DFT results

- Ca<sub>4</sub>ZnO<sub>5</sub> (I4), (001) biaxial strain, ε = +0.5%: HSE06 hybrid DFT relative change in the (001) interplanar spacing -0.349 %
- Ti<sub>4</sub>CoAg<sub>8</sub>Al<sub>3</sub> (P4/mmm), external pressure of 8 GPa: r2SCAN+rVV10 theoretical band gap E<sub>g</sub> 0.00 eV
- Mo<sub>2</sub>WRu<sub>4</sub>Co (C2/m): DFT (PBEsol) DOS near E<sub>F</sub> (about ±0.2 eV) 0.870 states/eV per atom
- C<sub>4</sub>H<sub>6</sub>N<sub>2</sub>Se<sub>3</sub> (P2<sub>1</sub>/c), constrained to the C<sub>4</sub>H<sub>6</sub>N<sub>2</sub>S<sub>3</sub> lattice: mBEEF theoretical lowest direct bandgap 2.623 eV
- MnTaMoIr (F-43m): DFT (PBEsol) θ<sub>D</sub> from the mean sound velocity 370.0 K
- HfAl8 (I4/mmm): HSE06 hybrid DFT V/N 16.9 Å3/atom
- langasite-type Sr<sub>3</sub>Fe<sub>3</sub>Si<sub>2</sub>NbO<sub>14</sub>, parallel spins: OFR2 V/N 13.3 Å3/atom
- MnPdSeS3 (Cm): rSCAN largest local magnetic moment (spin contribution) 3.176 μ_B
- NbCu<sub>3</sub>Al<sub>2</sub> (P6<sub>3</sub>/mmc): GAM DOS near E<sub>F</sub> (about ±0.4 eV) 0.430 states/eV per atom
- ordered Ga<sub>0.5</sub>Al<sub>0.5</sub>Bi (P6<sub>3</sub>mc): r2SCAN meta-GGA (remark: doubtful) DOS near E<sub>F</sub> (about ±0.2 eV) 0.374 states/eV per atom
- BaSc<sub>2</sub>FeO<sub>6</sub> (R-3): HSE06 hybrid DFT D<sub>calc</sub> 4.774 g/cm^3, mean nearest-neighbour distance 2.009 angstrom, lattice parameter a 5.721 angstrom, unit-cell parameter c 13.96 angstrom, mean Ba-site bond distance (CN = 6) 2.678 angstrom
- K<sub>5</sub>AgO<sub>2</sub>Se (P4/mmm), constrained to the K<sub>5</sub>AgO<sub>2</sub>Po lattice: DFT (PBEsol) (remark: doubtful) hole effective mass m<sub>h</sub>* harmonically averaged over directions 2.172 m_e